Within r2SCAN+rVV10//rev-vdW-DF2, the reaction MoCp(NO)* → Mo(Cp)* + NO* on Mo(111) (remark: this method puts whole depositions too far uphill) is found to have a reaction energy for separately adsorbed reactants and products of -0.69 eV.
Within harmonic transition-state theory on rev-vdW-DF2, the AlI₄* → AlI₃* + I* step on the (101) face of Al/Cu-terminated θ-CuAl₂ (remark: this method missed its lab check on barriers) is found to have a base-10 logarithm of the forward reaction rate constant in s⁻¹ at 200 °C of 9.5, a base-10 logarithm of the forward reaction rate constant in s⁻¹ at 300 °C of 10.0, a base-10 logarithm of the forward reaction rate constant in s⁻¹ at 400 °C of 10.4 and a log10 of the reverse rate constant in s⁻¹ at 300 °C, per site at unit coverages of 1.8.
Within PBE0-D3(BJ)/SMD//B3LYP-D4 with 12 explicit outer waters, the reaction [Co(C₆H₅N₃)(H₂O)₅]²⁺ + C₆H₅N₃ ⇌ [Co(C₆H₅N₃)₂(H₂O)₄]²⁺ + H₂O in aqueous solution (ligand, in any protonation state: benzotriazole) (remark: the same calculation in ωB97M-V/SMD missed its lab check; the method's mean absolute error on like measurements is 3.3 log units) is found to have a log10 of the complex formation constant at 25 °C of 2.8.
Cu on Ti's site in anatase TiO2 (I41/amd) (net spin 2 μB at charge -1 and 1 μB at charge -2) was studied in HISS (remark: a lower electronic state was found; the host also self-traps holes; such barriers missed their lab check, and real ones can be far lower), where its classical barrier to hole trapping by the defect in charge state -2, from configuration-coordinate curves equals 0.13 eV and its Marcus barrier for hole capture in charge state -2 equals 0.09 eV.
Within HSE06, missing O atom near the interface of amorphous La₂O₃ with amorphous SiO₂ (1.2 Å into the amorphous SiO2 from interface 1, total charge 0, reaction: Si-Si + HF → Si-F + H-Si) (remark: one path at one site in one model; may include a change elsewhere in the stack; the products have a lower arrangement; not checked against measurements) is found to have an EFS − E(site⁰) − E(HF, gas) of -1.52 eV.
Within binary-encounter-Bethe (BEB) theory on G0W0 levels//ωB97X-D3(BJ), gaseous MnCp(CO)(PF3) (name: carbonyl(cyclopentadienyl)(trifluorophosphine)manganese) (remark: not checked against measurements; a ground state's spin is unsure) is found to have a total electron-impact ionization cross section Q_ion(50 eV) of 22.1 Å², a total electron-impact ionization cross section Q_ion(70 eV) of 24.3 Å², a total electron-impact ionization cross section Q_ion(100 eV) of 24.7 Å², a total electron-impact ionization cross section Q_ion(200 eV) of 21.0 Å², a total electron-impact ionization cross section Q_ion(500 eV) of 13.2 Å² and a total electron-impact ionization cross section Q_ion(1000 eV) of 8.19 Å².
Within PBEsol ΔSCF on r2SCAN+rVV10 geometries, a Zr atom (in C6H18N3Zr; bonded to 3 N, and to 3 O of the surface) of the adsorbed product of the step Zr(NMe2)4 → Zr(NMe2)3* + NMe2* on clean m-HfO₂(1̄11) (surface concentration Γ = 0.76 nm⁻²) (remark: not checked against measurements; the product may have lower forms; less sure for a transition metal in a compound) is found to have a Zr 3d5/2 chemical shift relative to Zr bonded to 4 N in gaseous Zr(N(CH3)2)4 of 1.07 eV.
Within r2SCAN+rVV10 on rescaled r2SCAN geometries, the Fᵢ defect in B₂Ta (P6/mmm, no. 191) (most favorable position, F 1-fold coordinated by B, with respect to F in gaseous F₂) (remark: not checked against measurements; the real crystal is probably full of vacancies, unlike this ideal one) is found to have a heat of solution without zero-point correction of 3.19 eV and an E_sol incl. r2SCAN ZPE of 3.24 eV.
Within r2SCAN with semicore states, an In atom (bonded to 5 O at 2.06 to 2.20 Å) in non-crystalline In–Ga–Zn oxide with [In]:[Ga]:[Zn] = 4:1:1 (defect-free quenched configuration #6) (remark: such values missed their lab check, which had only other elements; a learned potential made the glass; the sign means little, as η is near 1) is found to have a ¹¹⁵In NMR quadrupolar coupling parameter C_Q of 95 MHz.
Within LAK on r2SCAN geometries, an O atom (bonded to 3 Ga; 2.53 Å from the defect) at an O vacancy with one H 2.9 Å away (charge -1; as H on metal; the missing O was bonded to 3 Ga; the metals nearest to the vacant site are Ga at 1.5 Å, Ga at 1.6 Å, Ga at 2.1 Å, Ga at 3.1 Å and Ga at 3.5 Å) in amorphous Ga-Zn oxide (Ga:Zn = 5:1) (remark: such values missed their lab check; a learned potential made the glass; metals trap two of the electrons) is found to have a C_Q(¹⁷O) of 4.85 MHz.
Within PBEsol ΔSCF on r2SCAN+rVV10 geometries, a Ru atom (bonded to H and 6 C, and to 4 Cu of the surface) of intact adsorbed Ru(EtCp)2 on pristine Cu(100) (surface concentration Γ = 0.99 nm⁻²) (remark: its lab check passed, but had no case like this; partly dissociated, with a bond stretched by over 18%; its calibration, in a metal, may not carry over; less sure for a transition metal in a compound) is found to have a Ru 3d5/2 core-level binding energy relative to EF (calibrated against one experimental peak) of 279.60 eV.
Cl-substituted CdTe (F-43m, 1.56% Cl occupancy on the Te site, 2.3×10²⁰ cm⁻³) (neutral dopants in a periodic supercell, lattice constants fixed at the undoped r2SCAN+rVV10 values, without SOC) was studied in r2SCAN (remark: not checked against measurements), where its electron–dopant scattering potential (rms matrix element × cell volume) for states 0.42 Å⁻¹ apart and 0.82 eV from the band edge equals 260 eV Å³.